Simulation summary

At the DFT-r2SCAN level, a gallium dopant on a carbon site in molybdenum monocarbide (space group P-6m2, hexagonal) (rich limits set by the pure elements or spontaneous vacancies, ignoring other compounds) (remark: not checked against measurements) shows a dissolution energy of Ga from bulk Ga (Mo-rich) of 4.50 eV and a dissolution energy of Ga from bulk Ga (C-rich) of 4.93 eV.